Simulation summary

Q: What does HSE06 give for the Zr_{Hf}–Al_{Hf} pair in monoclinic HfO2 (P21/c, monoclinic)?
A: The binding energy Eb (EF = Ev + Eg/2, positive = bound) is 0.03 eV, the binding energy Eb (n-type limit, EF = Ec, positive = bound) is -0.07 eV and the binding energy Eb (neutral defects, positive = bound) is 0.01 eV.